At the DFT-HSE06 level, a gallium dopant on an aluminum site in AlIrMgZr (F-43m) (12.5% Ga) shows a length of lattice vector a of 6.402 Å, a ⟨d_NN⟩ (dopant site, 8-fold coordination) of 2.779 Å and a change in cell volume per atom of -0.067 %.
According to r²SCAN+rVV10, a sheet of 1T-Ta2CS2 (P-3m1) (2 layers) has a DOS near E_F (about ±0.2 eV) of 0.265 states/eV per atom.